amorphous HfO₂ surface bearing 6.7 OH groups per nm², reaction HfCl4 → HfCl3* + Cl* at a full inhibitor layer of 1,2-ethanedithiol (bound by ethanedithiol + OH* → C2H5S2* + H2O; 3.3 per nm²), 1.19 nm² cell by r²SCAN+rVV10 (remark: one patch of a glass that a learned potential made) -> TS bond length of the reacting Hf–O pair 2.43 angstrom, shorter reacting Cl-Hf distance at the transition state 2.58 angstrom, longer reacting Cl–Hf bond distance at the saddle point 3.23 angstrom